DFT results

At the HSE06 hybrid DFT level, Bi-site Sb (3-fold site) in BiLuO₃ (Cc) (1 of 8 replaced) (remark: doubtful: it includes the strain energy of another functional's geometry) shows a ΔE_sub of -0.4 eV. According to DFT (PBEsol), Sn-site Ag in GaSnTlF₆ (P3) (1 of 6 replaced) has a ΔE_sub of 3.2 eV.